When a (100) slab of Co4Zn (space group I4/m) (8.3 Å thick) is calculated with HISS (remark: doubtful: the cells may be in different spin or electronic states, so their differences needn't come from the stated change), the D(E) averaged from about 0.2 eV below to about 0.2 eV above EF is 0.159 states/eV per atom, the spin polarisation in the vicinity of the Fermi level is 14.48 % and the maximum atom-resolved spin moment is 2.108 μ_B.

When a (100) slab of MgPd2Ag6 (space group C2/m) (11.5 Å thick) is calculated with DFT (PBEsol) (remark: doubtful), the D(E) averaged from about 0.2 eV below to about 0.2 eV above EF is 0.336 states/eV per atom.

We ran WC on a (100) slab of Nb3MoCN2 (space group Immm) (4.4 Å thick) (remark: doubtful) and found that its D(E) averaged from about 0.2 eV below to about 0.2 eV above EF is 0.501 states/eV per atom.

When a (11-20) slab of Ni3CuAl3 (space group R3m) (4.0 Å thick) is calculated with DFT (PBEsol), the D(E) averaged from about 0.2 eV below to about 0.2 eV above EF is 0.961 states/eV per atom, the spin polarisation in the vicinity of the Fermi level is -39.06 % and the maximum atom-resolved spin moment is 0.680 μ_B.

We ran GAM on a (11-20) slab of CoPd3 (space group R-3m) (8.1 Å thick) and found that its D(E) averaged from about 0.2 eV below to about 0.2 eV above EF is 1.243 states/eV per atom, its spin polarisation in the vicinity of the Fermi level is -68.74 % and its maximum atom-resolved spin moment is 2.212 μ_B.

When a (10-11) slab of Mg2YAs2 (space group P-3m1) (13.1 Å thick) is calculated with optB88-vdW, the D(E) averaged from about 0.2 eV below to about 0.2 eV above EF is 0.391 states/eV per atom.

We ran r2SCAN+rVV10 on Pd2Ni6N (space group Fm-3m) and found that its D(E) averaged from about 0.2 eV below to about 0.2 eV above EF is 1.251 states/eV per atom.

We ran r2SCAN+D3(BJ)-ATM on a (11-20) slab of Ti4GaC2S (space group P-6m2) (6.2 Å thick) and found that its D(E) averaged from about 0.2 eV below to about 0.2 eV above EF is 0.515 states/eV per atom.

We ran HISS on a (110) slab of Nb2WCrC2 (space group P4mm) (6.7 Å thick) and found that its D(E) averaged from about 0.2 eV below to about 0.2 eV above EF is 0.220 states/eV per atom.

When ReOF2 (space group C2/m) is calculated with r2SCAN+rVV10, the D(E) averaged from about 0.2 eV below to about 0.2 eV above EF is 0.186 states/eV per atom.

When a (100) slab of BaRuZnP (space group P4/nmm) (5.9 Å thick) is calculated with BEEF-vdW, the D(E) averaged from about 0.2 eV below to about 0.2 eV above EF is 0.672 states/eV per atom.

We ran DFT (PBEsol) on a (010) slab of Ti2TaMo6 (space group C2/m) (19.8 Å thick) and found that its D(E) averaged from about 0.2 eV below to about 0.2 eV above EF is 0.904 states/eV per atom.

We ran hybrid DFT (HSE06) on a (010) slab of ZrPdSn (space group Pnma) (6.8 Å thick) and found that its D(E) averaged from about 0.2 eV below to about 0.2 eV above EF is 0.677 states/eV per atom.

When a (110) slab of TiRh2Al3 (space group P4/mmm) (4.2 Å thick) is calculated with SOGGA, the D(E) averaged from about 0.2 eV below to about 0.2 eV above EF is 0.803 states/eV per atom.

When a (100) slab of LaRu2GeN (space group Cmcm) (5.9 Å thick) is calculated with hybrid DFT (HSE06), the D(E) averaged from about 0.2 eV below to about 0.2 eV above EF is 0.426 states/eV per atom.

We ran DFT (PBEsol) on a (010) slab of Ag5SnSe6 (space group C2/m) (11.6 Å thick) and found that its D(E) averaged from about 0.2 eV below to about 0.2 eV above EF is 0.471 states/eV per atom.

We ran optPBE-vdW on HfTiSe4 (space group C2/m) and found that its D(E) averaged from about 0.2 eV below to about 0.2 eV above EF is 0.179 states/eV per atom.

We ran r2SCAN+rVV10 on Zr3N2 (space group R-3c) and found that its D(E) averaged from about 0.2 eV below to about 0.2 eV above EF is 0.416 states/eV per atom.

When a (100) slab of Sc5SiS5 (space group C2/m) (5.5 Å thick) is calculated with r2SCAN+D3(BJ), the D(E) averaged from about 0.2 eV below to about 0.2 eV above EF is 0.258 states/eV per atom.

When Sc6FeSe2 (space group P-62m) is calculated with DFT (r2SCAN), the D(E) averaged from about 0.2 eV below to about 0.2 eV above EF is 1.009 states/eV per atom.

We ran optPBE-vdW on the (100) surface of YNi4Sb2 (space group P42/mnm) (3.7 Å film) and found that its D(E) averaged from about 0.2 eV below to about 0.2 eV above EF is 1.349 states/eV per atom.

We ran vdW-DF3-opt1 on La2Pd2Ge (space group P4/mbm) and found that its D(E) averaged from about 0.2 eV below to about 0.2 eV above EF is 0.633 states/eV per atom.

When Nb4GeC2Sb (space group P-6m2) is calculated with DFT (PBEsol), the D(E) averaged from about 0.2 eV below to about 0.2 eV above EF is 0.518 states/eV per atom, the Voigt–Reuss–Hill shear modulus is 92.36 GPa, the Young's modulus E in the Hill approximation is 239.3 GPa, the c11 is 290.6 GPa, the c12 is 128.8 GPa and the c13 is 159.1 GPa.

When a (001) slab of Zr2Nb2C3 (space group C2/m) (16.0 Å thick) is calculated with DFT (LDA), the D(E) averaged from about 0.2 eV below to about 0.2 eV above EF is 0.544 states/eV per atom.